We ran DFT (r2SCAN) on interstitial F diffusion in diamond-cubic Si (q = +1) (remark: At the lowest form or the saddle a carrier is only weakly bound, and spreads over much of the supercell; not checked against measurements) and found that its Em (3D) is 1.70 eV.
We ran DFT (r2SCAN) on the (100) surface of Sr2Cu3O5 in Cmmm (ending in Sr2Cu3O5 over Sr2Cu3O5) and found that its surface energy σ is 1.1 J m⁻².